An O atom (bonded to 1 In and 3 Zn; to 2 In and 2 Zn without the defect; 2.57 Å from the defect) at an O vacancy (charge 0; the missing O was bonded to 1 Ga and 2 Zn; nearest metals Ga at 1.4 Å, Zn at 1.6 Å, Zn at 2.4 Å, Zn at 3.2 Å and In at 3.5 Å) in a-InGaZnO<sub>4</sub> (low density, 5.24 g/cc) was studied in LAK on r²SCAN geometries (remark: such values missed their lab check; a learned potential made the glass; the sign means little, as η is near 1), where its ¹⁷O NMR quadrupolar coupling parameter C_Q equals 2.82 MHz.
The reaction SiH3(nBu) → C4H11Si* + H* (by C-H scission; SiH3(nBu) = butylsilane) on clean Ru(0001) (1.01 nm² cell) was studied in RPBE//r²SCAN+rVV10 (remark: r2SCAN+rVV10 missed its lab check on barriers; other bonds change too), where its TS energy relative to separated reactants equals -0.50 eV and its highest barrier measured from an on-path minimum equals 0.54 eV.
Within r²SCAN+rVV10, Ge(100) slab with O surface coverage of 12.5 atoms per square nanometre, built from the bare p(2×2) surface with buckled dimers (1.28 nm² cell) (remark: a rebuilt layer, which a real surface needn't reach; from a provisional projection) is found to have a mean O–Ge pair ICOHP for added O located more than 0.6 Å below the topmost of its 2 bonded Ge of -7.31 eV and an average ICOBI-derived bond order between added O and its bonded Ge neighbors (2 in all, at least one more than 0.6 Å above it) of 0.82.
Within ωB97X-D3(BJ), the gas-phase ligand exchange Ni(CH2CHCH2)Cp + SiH2Cl2 → NiCpCl + SiH2ClCH2CHCH2 is found to have an entropy of activation at 298 K and 1 bar relative to the separated reactants on the triplet path of -159.1 J/(mol K) and a ZPE(TS) − ZPE(separated reactants) for the triplet channel of 0.0 kJ/mol.
Within HSE06 on r²SCAN+rVV10 geometries, layered hexagonal (held flat) Al0.75Sc0.25N with Mg on 18.8% of the cation sites and compensating vacancies on 6.25% of the N sites (stress-free, one quasi-random Al27Sc12Mg9N45 cell) (remark: this method missed its lab check) is found to have a calculated band gap E<sub>g</sub> (counting any defect levels) of 1.7 eV.
H_1 on monolayer WSe<sub>2</sub> was studied in transition-state theory on r²SCAN+rVV10 (remark: this method missed its lab check on barriers), where its adatom hop rate per path along the easy diffusion direction at 25 °C equals 4.9e-10 s⁻¹, its adatom hop rate per path along the easy diffusion direction at 100 °C equals 1.7e-05 s⁻¹, its adatom hop rate per path along the easy diffusion direction at 250 °C equals 2.6 s⁻¹ and its adatom hop rate per path along the easy diffusion direction at 400 °C equals 2000 s⁻¹.
Within HSE06-D3(BJ)//r²SCAN+rVV10, the reaction HfCl4 → HfCl3* + Cl* (opening one of the surface's Si-N bonds) on amorphous Si3N4 with 4.3 F and 4.3 NH per nm² (1.16 nm² cell) (remark: not checked against measurements; its edge-sharing tetrahedra may be unusually reactive; one patch of a glass that a learned potential made; the slab has a lower form) is found to have a ΔE, separated reactants → adsorbed products of -0.63 eV.
A zirconium dopant on a carbon site in 3C-silicon carbide (charge +2, Zr relaxed off the site, like an interstitial beside a vacancy, no free-carrier scattering, 1e20 defects/cm³) was studied in HSE06 (partly with r²SCAN force constants) + T-matrix and Boltzmann transport (remark: the same calculation in r2SCAN missed its lab check on dopants that give free carriers; may not be converged in the phonon mesh; from a small supercell, whose images affect the defect strongly), where its κ<sub>L</sub> (300 K, defect mass perturbation only) equals 221 W/(m K).
A Ga atom (neighbours O at 1.81, 1.86, 1.87 and 1.89 Å; nearest metal Ga at 2.98 Å) in In-Ga-Zn oxide (amorphous, 2:1:1 metal atomic ratio) (defect-free, quenched sample 4) was studied in DFT (r2SCAN) (remark: not checked against measurements; a learned potential made the glass), where its Ga 1s binding energy shift in the initial-state approximation, relative to the Ga mean in the pristine film equals -0.10 eV.
Within PBE0-D3(BJ), the gas-phase reaction In(CH2SiMe3)Cl2 → InCl2 + CH2SiMe3 is found to have an In-C bond length to the leaving ligand in the reactant of 2.124 Å, a total Wiberg-Mayer bond index to the leaving ligand of 0.87, a compliance-based force constant of the bond that breaks of 200 N/m, a net charge on the dissociating ligand in the undissociated reactant from Bader analysis of -0.25 e and a vertical electronic dissociation energy (unrelaxed fragments) of 302 kJ/mol.
An O atom (bonded to 2 In and 2 Zn; 2.98 Å from the defect) at an O vacancy (charge +2; the missing O was bonded to 2 In, 1 Ga and 1 Zn; nearest metals In at 2.4 Å, In at 2.5 Å, Zn at 2.6 Å, Ga at 2.8 Å and Zn at 2.9 Å) in In-Ga-Zn oxide (amorphous, 2:1:3 metal atomic ratio) was studied in DFT (r2SCAN) (remark: such values missed their lab check; a learned potential made the glass), where its ¹⁷O NMR quadrupolar coupling parameter C_Q equals -3.06 MHz and its η<sub>Q</sub> equals 0.88.
Within r²SCAN+rVV10, NF<sub>3</sub>(ads) on Si<sub>0.5</sub>Ge<sub>0.5</sub>(100)-(2×1)-Cl, with two Cl per dimer, one on each atom (coverage 0.82 per nm², intact) (remark: not checked against measurements; one random arrangement of the alloy; at best metastable, as a reacted form is lower in r2SCAN+rVV10) is found to have an electronic adsorption energy ΔE<sub>ads</sub>, exothermic negative of -0.17 eV.
Within B3LYP-D4/C-PCM, the third transition state in the aqueous cleavage of the Si-N bond of Si(NH2)2(OH)-NHSiH3 (a cluster model of silicon nitride) by water (helped by HF) (3 further explicit waters, etchant at 1 mol/L, associative path; at this point: 2 H transfers) is found to have a r(Si–N_leaving) of 1.824 Å and an absolute value of the imaginary frequency of 916 cm^-1.
a free-standing (010) film of 10 cation layers cut from β (C2/m) Ga2O3 (indexed on a 12.2 × 3.0 × 5.8 Å cell, with 2 H2O taken up on each face per 69 Å² cell) was studied in r²SCAN on r²SCAN+rVV10 geometries (remark: the same calculation in r2SCAN+rVV10 missed its lab check), where its surface energy per unit area (mean of both faces, relative to the crystal and free H2O at 0 K) equals 0.7 J/m^2 and its ΔE per adsorbed H<sub>2</sub>O with respect to the clean film (negative when adsorption is favored) equals -1.714 eV.
an isolated pair of neutral K and Ta atoms (lowest electronic state found) was studied in scalar-relativistic r²SCAN, where its E<sub>HOMO</sub> at R = 1.3 Å equals -3.95 eV, its E<sub>HOMO</sub> at R = 1.4 Å equals -3.80 eV, its E<sub>HOMO</sub> at R = 1.5 Å equals -3.44 eV, its E<sub>HOMO</sub> at R = 1.6 Å equals -3.21 eV, its E<sub>HOMO</sub> at R = 1.8 Å equals -3.00 eV and its E<sub>HOMO</sub> at R = 2 Å equals -2.98 eV.
Within r²SCAN-D4//ωB97X-D3(BJ), the gas-phase dissociation Ru(acac)(CO)2 → Ru(CO)2 + acac (acac: acetylacetonato) (remark: not checked against measurements) is found to have a dissociation energy at 0 K of 4.44 eV.
Within transition-state theory on optB88-vdW//r²SCAN+rVV10, MoO2Cl2 adsorbed on a full inhibitor layer of butanoic acid (bound by nPrCOOH + OH* → C4H7O2* + H2O; 3.4 per nm²), less one molecule per cell, on amorphous SiO<sub>2</sub> surface with an OH density of 4.1 nm⁻² (1.45 nm² cell) (remark: not checked against measurements; one patch of a glass that a learned potential made; the slab has a lower form; with estimated vibrations) is found to have an Arrhenius activation energy for molecular desorption (400 °C) of 0.83 eV, a log10 k<sub>des</sub> (k<sub>des</sub> in s⁻¹) for desorption of the intact molecule at 250 °C of 10.0, a log10 k<sub>des</sub> (k<sub>des</sub> in s⁻¹) for desorption of the intact molecule at 400 °C of 11.8 and a log10 k<sub>des</sub> (k<sub>des</sub> in s⁻¹) for desorption of the intact molecule at 550 °C of 12.9.
Within r²SCAN+rVV10//rev-vdW-DF2, IrCp(CO)2 adsorbed on Ir(211) (remark: the same calculation in rev-vdW-DF2 missed its lab check on binding energies; a pose with a barely broken bond is lower; some starts fell apart, so it may be short-lived) is found to have a harmonic ΔG<sub>ads</sub> at 200 °C, 10 Pa of -4.06 eV, a harmonic ΔG<sub>ads</sub> at 300 °C, 10 Pa of -3.75 eV and a harmonic ΔG<sub>ads</sub> at 400 °C, 10 Pa of -3.44 eV.
Within r²SCAN+rVV10, Y-doped tetragonal (P42/nmc) ZrO<sub>2</sub> with Y on 6.25% of cation sites and compensating vacancies on 1.56% of O sites (clamped to the polar phase's (001) plane at 0% biaxial strain, in its own lowest orientation, one quasi-random Zr30Y2O63 cell) (remark: not checked against measurements) is found to have a shortest lattice parameter of the pseudocubic cell of 5.076 Å, an intermediate pseudocubic lattice parameter of 5.093 Å and a longest edge of the pseudocubic cell of 5.281 Å.
Within DFT (r2SCAN), V_O defect in the interface region of a-ZrO<sub>2</sub> on a-Al<sub>2</sub>O<sub>3</sub> (5.4 Å into the amorphous ZrO2 from interface 1, total charge +1, reaction: H in the O vacancy → the vacancy + H on a nearby anion) (remark: one path at one site in one model; only H's modes are counted; not checked against measurements) is found to have a ΔZPE of the forward barrier for H of -0.044 eV, a ΔE<sub>ZPE</sub>‡ (forward, D) of -0.031 eV, a ZPVE correction to the reverse reaction barrier with H of -0.132 eV, a zero-point shift of the backward barrier, ²H of -0.094 eV, a change in reaction energy due to zero-point energy, for hydrogen of 0.088 eV and a zero-point vibrational energy (ZPVE) correction to the energy of reaction, deuterium case of 0.062 eV.
Within RPBE//r²SCAN+rVV10, the etch step ClF3(g) → ClF (on 1 N) + 2 F (each on 1 Al) (ClF3 breaking its Cl-F bond) on clean (10-10) facet of AlN (0.93 nm² cell) (remark: not checked against measurements) is found to have an energy change on forming the product from the separated reactants of -5.52 eV.
Within DFT (r2SCAN), an In atom (bonded to 6 O; 3.12 Å from the defect) at interstitial H (charge +1; as a hydroxyl; nearest metals Zn at 2.3 Å, Ga at 2.4 Å, Zn at 2.7 Å, In at 2.8 Å and Ga at 2.9 Å) in In-Ga-Zn oxide (amorphous, 3:1:2 metal atomic ratio) (remark: such values missed their lab check, which had only other elements; a learned potential made the glass) is found to have a nuclear quadrupole interaction constant C_Q(¹¹⁵In) of -281 MHz and a η<sub>Q</sub> of 0.49.
The Ag-N pair (Ag on Cu's site and interstitial N) in Cu (Fm-3m) (108-site supercell) was studied in PBEsol on rescaled r²SCAN geometries (remark: not checked against measurements), where its binding energy (most stable structure identified, positive for attraction and negative for repulsion) equals 0.087 eV.
Within r²SCAN on HSE06 geometries, Al on Si's site next to interstitial Cr in diamond cubic Si (Fd-3m) (charge 0, spin 5/2, about C3v symmetry, nucleus: Si with 4 Si at 2.35 to 2.36 Å, 4.5 Å from the atom with the most spin, mean of 6 alike) is found to have a N↑ − N↓ in the atom's Voronoi cell of 0.010 electrons.
Within RPBE//rev-vdW-DF2, the reaction OSiO* → SiO* + O* on Al/Rh-terminated RhAl(110) is found to have a forward activation barrier from the adsorbed reactant of 1.28 eV.
the gas-phase dissociation Hhfac⁻ → CF3C(OH)CC(O)CF3 + H⁻ (parent molecule: hexafluoroacetylacetone (enol)) was studied in ωB97M-V//ωB97X-D3(BJ) (remark: not checked against measurements), where its E<sub>diss</sub> at 0 K equals 6.02 eV.
Within r²SCAN+rVV10, the reaction MoCl5 → MoCl4* + Cl* at a full inhibitor layer of dichlorodimethylsilane (bound by SiMe2Cl2 → SiC2H6* + 2 Cl*; 2.0 per nm²) on bare W(110) (1.48 nm² cell) (remark: not checked against measurements; an unconfirmed saddle; the inhibitors move aside, over an unknown barrier) is found to have a TS energy relative to separated reactants of -3.47 eV and a shift of the transition-state energy by the inhibitor, inhibited less uninhibited surface, each at its best site of 3.29 eV.
Within DFT (r2SCAN), an O atom (bonded to 2 In and 1 Zn; 2.93 Å from the defect) at an O vacancy holding one H (charge +1; as H on metal; the missing O was bonded to 1 Ga and 3 Zn; nearest metals Zn at 1.7 Å, Zn at 1.9 Å, Zn at 2.1 Å, Ga at 2.7 Å and In at 3.5 Å) in In-Ga-Zn oxide (amorphous, 1:2:1 metal atomic ratio) (remark: not checked against measurements; a learned potential made the glass; without the cell's charged background, about 0.2 eV higher per unit of positive charge; with the core hole its sign may differ) is found to have an O 1s binding energy shift in the initial-state approximation, relative to the O mean in the pristine film of 0.22 eV and a defect-induced initial-state shift in the O 1s binding energy of the same atom of 0.27 eV.
a perovskite (CaTiO<sub>3</sub>)_8 cell with Al occupying 1 and Ta occupying 1 of the Ti positions (lowest arrangement found, stress-free, space group P-1) was studied in r²SCAN+rVV10 (remark: not checked against measurements), where its O character of the VBM equals 0.95, its normalised weight w_Ti at the conduction band edge equals 0.83 and its normalised weight w_Ta at the conduction band edge equals 0.11.
an m-ZrO<sub>2</sub> (001) slab in vacuum (P21/c, 6 cation layers) (with 2 × (O added as a peroxide) on each face per 27 Å² cell) was studied in r²SCAN+rVV10 (remark: not checked against measurements; the k-mesh can miss a band edge), where its bulk-referenced electron affinity (average of the two surfaces) equals 4.67 eV.
host Al-O bond close to the interface of an amorphous Al<sub>2</sub>O<sub>3</sub> film on amorphous InGaZnO<sub>4</sub> (0.3 Å into the amorphous InGaZnO4 from interface 1, total charge 0, reaction: among the atoms of Al-O + H2, a step that breaks In-O, Zn-O, Zn-O and H-H and forms Zn-O, Zn-H, Zn-O and O-H) was studied in RPBE + transition-state theory with a kT/h prefactor (remark: one path at one site in one model; a more direct path may be much lower; not checked against measurements), where its log10 of the ZPE-corrected forward rate constant in s⁻¹ at 125 °C equals -7.8, its log10 of the ZPE-corrected forward rate constant in s⁻¹ at 400 °C equals 0.9, its log10 k_−1 (k_−1 in s⁻¹, reverse step, ZPE-corrected) at 125 °C equals 3.6 and its log10 k_−1 (k_−1 in s⁻¹, reverse step, ZPE-corrected) at 400 °C equals 7.6.
A Ga atom (neighbours O at 1.81, 1.85 and 1.94 Å; nearest metal Ga at 2.97 Å; 1.79 Å from the defect) with the most spin in its sphere at an O vacancy holding two H (charge +1; as H2; the missing O was bonded to 1 In and 2 Ga; nearest metals Ga at 1.8 Å, In at 2.1 Å, Ga at 3.0 Å, Ga at 3.0 Å and Ga at 3.2 Å) in amorphous In-Ga oxide (In:Ga = 1:1) was studied in DFT (r2SCAN) (remark: not checked against measurements; a learned potential made the glass; it may ionize in a larger cell; this method's Ga and In couplings were 30 to 70% too small in two measured radicals; the isotropic part lacks core polarization; this form is never the stable one in HSE06), where its ⁶⁹Ga Fermi-contact hyperfine constant equals 1839 MHz, its ⁶⁹Ga principal HFCC (smallest in magnitude) equals 1783 MHz, its principal ⁶⁹Ga HFCC (middle in magnitude) equals 1784 MHz and its largest-magnitude principal component of the gallium-69 hyperfine interaction equals 1949 MHz.